Task: estimate the r2SCAN meta-GGA result for an O atom (bonded to 1 In, 1 Ga and 1 Zn; to 2 In, 1 Ga and 1 Zn without the defect; 2.18 Å from the defect) at an O vacancy holding one H (charge -1; as H on metal; the missing O was bonded to 2 In and 1 Ga; nearest metals In at 1.9 Å, Ga at 1.9 Å, In at 2.1 Å, Zn at 3.9 Å and Zn at 3.9 Å) in low-density a-InGaZnO4 (ρ = 5.53 g/cm³) (remark: not checked against measurements; a learned potential made the glass; metals trap two of the electrons, and in HSE06 such forms are almost never as stable as charge +1; without the cell's charged background, about 0.2 eV higher per unit of positive charge; with the core hole its sign may differ).
Answer: ΔE_B(O 1s, initial state) with respect to the pristine-film O average 0.09 eV and O 1s BE shift (initial state only, same atom, defective minus pristine) 0.12 eV

Q: What does r2SCAN meta-GGA give for an O atom (bonded to 3 Ga and 1 Zn; 3.91 Å from the defect) at interstitial H (charge -1; as a hydroxyl; nearest metals Zn at 2.4 Å, Zn at 2.5 Å, Zn at 2.6 Å, Zn at 2.8 Å and Ga at 2.8 Å) in amorphous Ga-Zn-O with Ga:Zn = 2:1 (remark: not checked against measurements; a learned potential made the glass; metals trap two of the electrons, and in HSE06 such forms are almost never as stable as charge +1; includes a lasting rearrangement of the glass; without the cell's charged background, about 0.2 eV higher per unit of positive charge; with the core hole its sign may differ)?
A: The ΔE_B(O 1s, initial state) with respect to the pristine-film O average is 0.16 eV and the O 1s BE shift (initial state only, same atom, defective minus pristine) is 0.09 eV.

Task: estimate the r2SCAN meta-GGA result for an O atom (bonded to 1 In and 2 Ga; 2.86 Å from the defect) at an O vacancy holding one H (charge +1; as H on metal; the missing O was bonded to 1 Ga and 2 Zn; nearest metals Ga at 1.9 Å, Zn at 2.0 Å, Zn at 2.8 Å, Zn at 3.0 Å and Zn at 3.3 Å) in amorphous 2:1:1 indium-gallium-zinc oxide (remark: not checked against measurements; a learned potential made the glass; without the cell's charged background, about 0.2 eV higher per unit of positive charge; with the core hole its sign may differ).
Answer: ΔE_B(O 1s, initial state) with respect to the pristine-film O average 0.43 eV and O 1s BE shift (initial state only, same atom, defective minus pristine) 0.19 eV